{"formula": "Sc-Co-Ni-Pt compound Sc3CoNiPt", "sg": "I4/mmm, #139", "xc": "BEEF-vdW", "formation energy [eV/atom]": -0.7}
{"formula": "Ga2Al3Sb3As2", "sg": "Imm2, #44", "xc": "HSE06 hybrid DFT", "remark": "doubtful: it includes the strain energy of another functional's geometry", "formation energy [eV/atom]": -0.4}